Computed values

crystal & space group & theory & adsorption energy of whole H2O in r2SCAN [eV] \\
\hline
TiMo2Au(001) surface & P4/nmm & DFT (r2SCAN) & -0.31 \\
NiPt5GaAl(112) surface & P4/mmm & DFT (r2SCAN) & -0.62 \\
TaNi5PdTe2(100) surface & C2/m & DFT (r2SCAN) & -0.27 \\
PbBi25MnThSe18S3(001) surface & P1 & DFT (r2SCAN) & -0.60 \\